initially bare Si(100), with buckled dimers (p(2×2)), after adsorbing 1.7 Br per nm², removal of one surface atom as SiBr2(g), 1.18 nm² cell; RPBE//r2SCAN+rVV10 (remark: not checked against measurements; an upper bound); E_removal (easiest site found, any ligands from the surface): 4.25 eV